Task: estimate the LDA result for the neutral V_Fe defect in IrFeCa₂O₆ [C2/m] (vs. pure elements, 40 atoms/cell) (remark: not the ground state; doubtful: it includes the strain energy of another functional's geometry).
Answer: defect formation enthalpy ΔHf 4.18 eV

Task: estimate the HSE06 result for the neutral V_Y defect (14-fold site) in IrY₄Mg₃ [P4/mmm] (vs. pure elements, 32 atoms/cell) (remark: doubtful: it includes the strain energy of another functional's geometry).
Answer: defect formation enthalpy ΔHf 1.74 eV

Task: estimate the PET-OMat-S (machine-learned potential) result for the neutral Fe_Ge defect in ordered Fe₃Ge₀.₅Si₀.₅ [P4/mmm] (vs. pure elements, 32 atoms/cell).
Answer: defect formation enthalpy ΔHf 0.76 eV

Task: estimate the HSE06 result for the neutral V_Nb defect (site 1 of 3) in a sheet of WNb₃Se₈ (vs. pure elements, 36 atoms/cell) (remark: doubtful: it includes the strain energy of another functional's geometry).
Answer: defect formation enthalpy ΔHf 5.82 eV

Task: estimate the PBEsol+D3 result for the neutral V_Sr defect in Mg₂SrN₂ [P4mm] (vs. pure elements, 30 atoms/cell) (remark: doubtful: it includes the strain energy of another functional's geometry).
Answer: defect formation enthalpy ΔHf 4.74 eV

Task: estimate the PET-OMat-S (machine-learned potential) result for the neutral V_Ba defect in Zn₂AuBaGe [I4mm] (vs. pure elements, 25 atoms/cell).
Answer: defect formation enthalpy ΔHf 2.79 eV

Task: estimate the LDA result for the neutral V_La defect in SnNi₂La₂ [P4/mbm] (vs. pure elements, 30 atoms/cell) (remark: doubtful: it includes the strain energy of another functional's geometry).
Answer: defect formation enthalpy ΔHf 3.93 eV

Q: What does r2SCAN give for the neutral Brᵢ defect in SnCdNa₂Br₆ [R3] (vs. pure elements, 30 atoms/cell)?
A: The defect formation enthalpy ΔHf is 0.44 eV.

Task: estimate the LDA result for the neutral Hᵢ defect in GeSi₂ [I4₁/amd] (Ge-rich limit, 30-atom supercell) (remark: doubtful: it includes the strain energy of another functional's geometry).
Answer: defect formation enthalpy ΔHf 1.24 eV

Task: estimate the PET-OMat-S (machine-learned potential) result for the neutral V_Hg defect (site 1 of 3) in ordered HgSe₀.₇₅Te₀.₂₅ [Pmn2₁] (vs. pure elements, 32 atoms/cell).
Answer: defect formation enthalpy ΔHf 1.54 eV

Task: estimate the LDA result for a neutral Y vacancy in MgYAg6 [C2/m] (32-atom cell, from the pure elements) (remark: doubtful: it includes the strain energy of another functional's geometry).
Answer: defect formation enthalpy ΔHf 3.31 eV

Task: estimate the r2SCAN result for a neutral Hf vacancy (site 1 of 2) in Hf4Nb2Al3C3 [C2/c] (24-atom cell, from the pure elements).
Answer: defect formation enthalpy ΔHf 5.00 eV